Simulation summary

With LAK on r2SCAN geometries, we obtain for an In atom (neighbours O at 2.04, 2.06, 2.09, 2.21 and 2.42 Å; nearest metal Zn at 3.10 Å; 2.66 Å from the defect) at interstitial H (charge 0; as H on metal; nearest metals Zn at 1.7 Å, Zn at 2.3 Å, In at 2.7 Å, Ga at 2.7 Å and Zn at 3.0 Å) in amorphous In-Ga-Zn-O (In:Ga:Zn = 1:1:2) (remark: a learned potential made the glass; this form is never the stable one in HSE06) a s-like net spin within the atom's PAW radius of -0.003 electrons, a p-projected spin density integrated over the atomic PAW sphere of -0.003 electrons and a local d spin magnetization in the PAW sphere of 0.001 electrons.
Calculations on an In atom (neighbours O at 2.12, 2.16, 2.17, 2.25, 2.38 and 2.39 Å; nearest metal Zn at 3.20 Å; 4.92 Å from the defect) at an O vacancy (charge +1; the missing O was bonded to 1 Ga and 3 Zn; nearest metals Zn at 1.8 Å, Zn at 1.9 Å, Zn at 2.6 Å, Ga at 3.0 Å and In at 3.4 Å) in InGaZnO4 with an amorphous structure with LAK on r2SCAN geometries (remark: a learned potential made the glass; this form is never the stable one in HSE06) yield a s-like net spin within the atom's PAW radius of 0.002 electrons, a p-projected spin density integrated over the atomic PAW sphere of 0.000 electrons and a local d spin magnetization in the PAW sphere of 0.000 electrons.
Calculations on a Ga atom (neighbours O at 1.83, 1.87, 1.91 and 1.97 Å; nearest metal Zn at 3.14 Å; 4.42 Å from the defect) at an O vacancy (charge +1; the missing O was bonded to 2 Ga and 1 Zn; nearest metals Ga at 1.7 Å, Ga at 1.7 Å, Zn at 2.0 Å, Zn at 3.1 Å and Zn at 3.5 Å) in amorphous In-Ga-Zn oxide (In:Ga:Zn = 1:3:6) with DFT-r2SCAN (remark: a learned potential made the glass; this form is never the stable one in HSE06) yield a s-like net spin within the atom's PAW radius of 0.008 electrons, a p-projected spin density integrated over the atomic PAW sphere of 0.007 electrons and a local d spin magnetization in the PAW sphere of 0.001 electrons.
Calculations on an In atom (neighbours O at 2.11, 2.13, 2.13, 2.19, 2.19 and 2.52 Å; nearest metal Zn at 3.09 Å; 3.36 Å from the defect) at interstitial H (charge 0; as H on metal; nearest metals Zn at 1.7 Å, In at 2.4 Å, Zn at 2.8 Å, In at 2.9 Å and Zn at 3.1 Å) in non-crystalline In-Zn oxide of metal composition In:Zn = 1:2 with DFT-r2SCAN (remark: a learned potential made the glass; the structure isn't a minimum in HSE06; this form is never the stable one in HSE06) yield a s-like net spin within the atom's PAW radius of -0.001 electrons, a p-projected spin density integrated over the atomic PAW sphere of -0.001 electrons and a local d spin magnetization in the PAW sphere of 0.001 electrons.
Calculations on an O atom (neighbours Ga at 1.78 Å (which has 3 O), Ga at 1.90 Å (5 O), In at 2.20 Å (5 O); 2.95 Å from the defect) at an O vacancy (charge +1; the missing O was bonded to 1 In and 2 Ga; nearest metals Ga at 1.5 Å, Ga at 1.8 Å, In at 2.2 Å, Ga at 3.4 Å and In at 3.4 Å) in amorphous In-Ga-Zn-O (In:Ga:Zn = 1:4:1) with LAK on r2SCAN geometries (remark: a learned potential made the glass; this form is never the stable one in HSE06) yield a s-like net spin within the atom's PAW radius of 0.004 electrons and a p-projected spin density integrated over the atomic PAW sphere of 0.076 electrons.
Calculations on an In atom (neighbours O at 2.04, 2.08, 2.13, 2.16 and 2.18 Å; nearest metal Zn at 3.01 Å; 4.5 Å from the defect) at interstitial H (charge 0; as H on metal; nearest metals Zn at 1.7 Å, Ga at 3.0 Å, Zn at 3.4 Å, In at 3.4 Å and In at 3.5 Å) in amorphous In-Ga-Zn-O (In:Ga:Zn = 2:1:2) with LAK on r2SCAN geometries (remark: a learned potential made the glass; the structure isn't a minimum in HSE06; this form is never the stable one in HSE06) yield a s-like net spin within the atom's PAW radius of -0.001 electrons, a p-projected spin density integrated over the atomic PAW sphere of 0.000 electrons and a local d spin magnetization in the PAW sphere of 0.001 electrons.
Calculations on a Ga atom (neighbours O at 1.78, 1.81 and 1.81 Å; H at 1.88 Å; nearest metal In at 3.06 Å; 1.88 Å from the defect) at an O vacancy holding two H (charge +1; as H2; the missing O was bonded to 1 In and 2 Ga; nearest metals Ga at 1.9 Å, Ga at 2.2 Å, In at 2.4 Å, Ga at 3.3 Å and Ga at 3.6 Å) in non-crystalline In-Ga oxide of metal composition In:Ga = 1:5 with DFT-r2SCAN (remark: a learned potential made the glass; this form is never the stable one in HSE06) yield a s-like net spin within the atom's PAW radius of 0.011 electrons, a p-projected spin density integrated over the atomic PAW sphere of 0.027 electrons and a local d spin magnetization in the PAW sphere of 0.014 electrons.
With LAK on r2SCAN geometries, we obtain for a Ga atom (neighbours O at 1.85, 1.88, 1.91 and 1.97 Å; nearest metal Ga at 3.08 Å; 3.93 Å from the defect) at an O vacancy (charge +1; the missing O was bonded to 3 Ga; nearest metals Ga at 1.6 Å, Ga at 1.8 Å, Ga at 1.9 Å, Ga at 3.3 Å and Zn at 3.5 Å) in non-crystalline Ga-Zn oxide of metal composition Ga:Zn = 2:1 (remark: a learned potential made the glass; it may ionize in a larger cell; this form is never the stable one in HSE06) a s-like net spin within the atom's PAW radius of 0.011 electrons, a p-projected spin density integrated over the atomic PAW sphere of 0.006 electrons and a local d spin magnetization in the PAW sphere of 0.000 electrons.
With DFT-r2SCAN, we obtain for an O atom (neighbours Zn at 1.98 Å (which has 4 O), Zn at 2.04 Å (3 O), Zn at 2.06 Å (4 O), Zn at 2.09 Å (4 O); 3.1 Å from the defect) at an O vacancy holding one H (charge 0; as H on metal; the missing O was bonded to 2 Ga and 1 Zn; nearest metals Ga at 1.9 Å, Ga at 2.0 Å, Ga at 2.5 Å, Zn at 2.5 Å and Zn at 3.1 Å) in non-crystalline Ga-Zn oxide of metal composition Ga:Zn = 1:5 (remark: a learned potential made the glass; this form is never the stable one in HSE06) a s-like net spin within the atom's PAW radius of 0.011 electrons and a p-projected spin density integrated over the atomic PAW sphere of 0.134 electrons.
With HSE06 on r2SCAN geometries, we obtain for an In atom (neighbours O at 2.09, 2.12, 2.14, 2.21 and 2.42 Å; nearest metal In at 3.07 Å; 4.55 Å from the defect) at an O vacancy (charge +1; the missing O was bonded to 4 In; nearest metals In at 2.2 Å, In at 2.3 Å, In at 2.4 Å, In at 2.5 Å and In at 3.2 Å) in amorphous In-Ga-Zn-O (In:Ga:Zn = 4:2:3) (remark: a learned potential made the glass; it may ionize in a larger cell; this form is never the stable one in HSE06) a s-like net spin within the atom's PAW radius of 0.012 electrons, a p-projected spin density integrated over the atomic PAW sphere of 0.003 electrons and a local d spin magnetization in the PAW sphere of 0.000 electrons.
With DFT-r2SCAN, we obtain for an H atom (neighbours Ga at 1.75 Å (which has 4 O), Ga at 1.78 Å (4 O); nearest O at 2.38 and 2.69 Å) at an O vacancy holding one H (charge 0; as H on metal; the missing O was bonded to 3 Ga; nearest metals Ga at 1.9 Å, Ga at 2.0 Å, Ga at 3.0 Å, Ga at 3.0 Å and Ga at 3.0 Å) in Ga2O3 with an amorphous structure (remark: a learned potential made the glass; this form is never the stable one in HSE06) a s-like net spin within the atom's PAW radius of 0.004 electrons.
With HSE06 on r2SCAN geometries, we obtain for an O atom (neighbours Ga at 1.83 Å (which has 3 O), Ga at 1.87 Å (4 O), Zn at 2.02 Å (4 O); 3.07 Å from the defect) at an O vacancy (charge +1; the missing O was bonded to 3 Ga; nearest metals Ga at 1.7 Å, Ga at 1.9 Å, Ga at 2.6 Å, Ga at 3.4 Å and Zn at 3.4 Å) in amorphous In-Ga-Zn oxide (In:Ga:Zn = 1:2:1) (remark: a learned potential made the glass; this form is never the stable one in HSE06) a s-like net spin within the atom's PAW radius of 0.004 electrons and a p-projected spin density integrated over the atomic PAW sphere of 0.068 electrons.
With DFT-r2SCAN, we obtain for a Ga atom (neighbours O at 1.81, 1.85, 1.93 and 1.97 Å; nearest metal Ga at 3.07 Å; 2.13 Å from the defect) at an O vacancy (charge +1; the missing O was bonded to 1 Ga and 3 Zn; nearest metals Zn at 1.9 Å, Zn at 2.0 Å, Zn at 2.1 Å, Ga at 2.1 Å and Ga at 3.2 Å) in non-crystalline Ga-Zn oxide of metal composition Ga:Zn = 1:1 (remark: a learned potential made the glass; this form is never the stable one in HSE06) a s-like net spin within the atom's PAW radius of 0.003 electrons, a p-projected spin density integrated over the atomic PAW sphere of 0.002 electrons and a local d spin magnetization in the PAW sphere of 0.002 electrons.
With HSE06 on r2SCAN geometries, we obtain for a Zn atom (neighbours O at 1.92, 1.98, 1.98 and 2.02 Å; nearest metal Zn at 3.06 Å; 4.19 Å from the defect) at interstitial H (charge 0; as H on metal; nearest metals Zn at 1.7 Å, In at 2.1 Å, In at 2.4 Å, In at 3.0 Å and In at 3.3 Å) in non-crystalline In-Zn oxide of metal composition In:Zn = 1:1 (remark: a learned potential made the glass; the structure isn't a minimum in HSE06; this form is never the stable one in HSE06) a s-like net spin within the atom's PAW radius of -0.002 electrons, a p-projected spin density integrated over the atomic PAW sphere of 0.001 electrons and a local d spin magnetization in the PAW sphere of 0.006 electrons.
With HSE06 on r2SCAN geometries, we obtain for an In atom (neighbours O at 2.09, 2.13, 2.15, 2.15 and 2.23 Å; nearest metal Zn at 3.01 Å; 4.16 Å from the defect) at an O vacancy (charge +1; the missing O was bonded to 2 In, 1 Ga and 1 Zn; nearest metals In at 2.4 Å, In at 2.4 Å, Zn at 2.5 Å, Ga at 2.7 Å and Ga at 3.2 Å) in amorphous In-Ga-Zn-O (In:Ga:Zn = 2:1:3) (remark: a learned potential made the glass; it may ionize in a larger cell; this form is never the stable one in HSE06) a s-like net spin within the atom's PAW radius of 0.002 electrons, a p-projected spin density integrated over the atomic PAW sphere of 0.001 electrons and a local d spin magnetization in the PAW sphere of 0.000 electrons.
With LAK on r2SCAN geometries, we obtain for an O atom (neighbours Ga at 1.93 Å (which has 4 O), Ga at 1.98 Å (5 O), In at 2.26 Å (5 O), In at 2.39 Å (4 O); 4.22 Å from the defect) at an O vacancy holding one H (charge 0; as H on metal; the missing O was bonded to 2 In and 1 Ga; nearest metals Ga at 1.8 Å, In at 2.3 Å, In at 2.6 Å, In at 3.7 Å and In at 3.7 Å) in non-crystalline In-Ga oxide of metal composition In:Ga = 1:1 (remark: a learned potential made the glass; it may ionize in a larger cell; this form is never the stable one in HSE06) a s-like net spin within the atom's PAW radius of 0.011 electrons and a p-projected spin density integrated over the atomic PAW sphere of 0.053 electrons.
With LAK on r2SCAN geometries, we obtain for a Ga atom (neighbours O at 1.79, 1.82, 1.89 and 1.90 Å; nearest metal Ga at 2.89 Å; 4.61 Å from the defect) at an O vacancy holding two H (charge +1; as H2; the missing O was bonded to 3 Ga; nearest metals Ga at 1.7 Å, Ga at 2.6 Å, Ga at 2.8 Å, Ga at 2.9 Å and Ga at 3.4 Å) in non-crystalline Ga-Zn oxide of metal composition Ga:Zn = 5:1 (remark: a learned potential made the glass; this form is never the stable one in HSE06) a s-like net spin within the atom's PAW radius of 0.001 electrons, a p-projected spin density integrated over the atomic PAW sphere of 0.001 electrons and a local d spin magnetization in the PAW sphere of 0.000 electrons.
Calculations on an In atom (neighbours O at 2.08, 2.14, 2.16, 2.16 and 2.25 Å; nearest metal Zn at 3.07 Å; 4.17 Å from the defect) at an O vacancy holding one H (charge 0; as H on metal; the missing O was bonded to 1 In, 1 Ga and 1 Zn; nearest metals Zn at 1.9 Å, Ga at 1.9 Å, In at 2.2 Å, Ga at 3.3 Å and Ga at 3.8 Å) in amorphous In-Ga-Zn-O (In:Ga:Zn = 3:2:1) with DFT-r2SCAN (remark: a learned potential made the glass; this form is never the stable one in HSE06) yield a s-like net spin within the atom's PAW radius of 0.004 electrons, a p-projected spin density integrated over the atomic PAW sphere of 0.002 electrons and a local d spin magnetization in the PAW sphere of 0.001 electrons.
Calculations on a Zn atom (neighbours O at 1.88, 1.94, 1.95 and 2.36 Å; nearest metal Ga at 2.96 Å; 4.4 Å from the defect) at an O vacancy (charge +1; the missing O was bonded to 3 Ga; nearest metals Ga at 1.9 Å, Ga at 1.9 Å, Ga at 2.1 Å, Ga at 3.5 Å and Ga at 3.6 Å) in amorphous In-Ga-Zn oxide (In:Ga:Zn = 1:3:2) with LAK on r2SCAN geometries (remark: a learned potential made the glass; this form is never the stable one in HSE06) yield a s-like net spin within the atom's PAW radius of 0.004 electrons, a p-projected spin density integrated over the atomic PAW sphere of 0.002 electrons and a local d spin magnetization in the PAW sphere of 0.002 electrons.
Calculations on an O atom (neighbours Zn at 1.93 Å (which has 4 O), Zn at 2.01 Å (4 O), Zn at 2.10 Å (4 O), In at 2.19 Å (4 O); 3.07 Å from the defect) at an O vacancy (charge +1; the missing O was bonded to 3 In; nearest metals In at 1.9 Å, In at 2.2 Å, In at 2.9 Å, Zn at 3.1 Å and Zn at 3.2 Å) in amorphous In-Zn oxide (In:Zn = 1:5) with LAK on r2SCAN geometries (remark: a learned potential made the glass; it may ionize in a larger cell; this form is never the stable one in HSE06) yield a s-like net spin within the atom's PAW radius of 0.010 electrons and a p-projected spin density integrated over the atomic PAW sphere of 0.085 electrons.
With LAK on r2SCAN geometries, we obtain for an O atom (neighbours Ga at 1.87 Å (which has 4 O), Zn at 2.01 Å (4 O), Zn at 2.03 Å (5 O), Zn at 2.36 Å (4 O); 2.66 Å from the defect) at interstitial H (charge 0; as H on metal; nearest metals Zn at 1.6 Å, Zn at 1.7 Å, Ga at 2.6 Å, Zn at 2.7 Å and Zn at 2.9 Å) in non-crystalline Ga-Zn oxide of metal composition Ga:Zn = 1:2 (remark: a learned potential made the glass; the structure isn't a minimum in HSE06; this form is never the stable one in HSE06) a s-like net spin within the atom's PAW radius of 0.003 electrons and a p-projected spin density integrated over the atomic PAW sphere of 0.073 electrons.
Calculations on an In atom (neighbours O at 2.10, 2.14, 2.17, 2.25, 2.25 and 2.33 Å; nearest metal Ga at 3.07 Å; 4.38 Å from the defect) at an O vacancy (charge +1; the missing O was bonded to 3 In and 1 Zn; nearest metals In at 1.4 Å, In at 2.5 Å, In at 2.6 Å, Zn at 2.6 Å and Zn at 3.6 Å) in amorphous In-Ga-Zn-O (In:Ga:Zn = 2:1:1) with HSE06 on r2SCAN geometries (remark: a learned potential made the glass; it may ionize in a larger cell; this form is never the stable one in HSE06) yield a s-like net spin within the atom's PAW radius of 0.007 electrons, a p-projected spin density integrated over the atomic PAW sphere of 0.002 electrons and a local d spin magnetization in the PAW sphere of 0.000 electrons.
Calculations on an In atom (neighbours O at 2.07, 2.12, 2.13, 2.16 and 2.29 Å; nearest metal Zn at 3.11 Å; 5.38 Å from the defect) at an O vacancy holding one H (charge 0; as H on metal; the missing O was bonded to 2 Ga and 2 Zn; nearest metals Zn at 1.4 Å, Ga at 1.9 Å, Ga at 2.3 Å, Zn at 2.6 Å and Zn at 3.0 Å) in amorphous In-Ga-Zn-O (In:Ga:Zn = 1:1:4) with DFT-r2SCAN (remark: a learned potential made the glass; this form is never the stable one in HSE06) yield a s-like net spin within the atom's PAW radius of -0.001 electrons, a p-projected spin density integrated over the atomic PAW sphere of -0.002 electrons and a local d spin magnetization in the PAW sphere of 0.000 electrons.
With LAK on r2SCAN geometries, we obtain for an O atom (neighbours Ga at 1.86 Å (which has 3 O), Zn at 1.98 Å (4 O), Zn at 2.19 Å (4 O), In at 2.19 Å (5 O); 2.81 Å from the defect) at an O vacancy (charge +1; the missing O was bonded to 1 In, 1 Ga and 2 Zn; nearest metals Ga at 1.7 Å, Zn at 1.8 Å, Zn at 2.0 Å, In at 2.6 Å and Zn at 3.3 Å) in amorphous In-Ga-Zn-O (In:Ga:Zn = 5:1:6) (remark: a learned potential made the glass; this form is never the stable one in HSE06) a s-like net spin within the atom's PAW radius of 0.003 electrons and a p-projected spin density integrated over the atomic PAW sphere of 0.046 electrons.